DFT results

Within PET-OMat-S (machine-learned potential), Ta2PtAl3 (#194) is found to have a lowest optical phonon at the zone centre (negative if imaginary) of 63.82 cm⁻¹.

MgCu2SiSe3Te (#8) was studied in PET-OMat-S (machine-learned potential), where its lowest optical phonon at the zone centre (negative if imaginary) equals 49.05 cm⁻¹.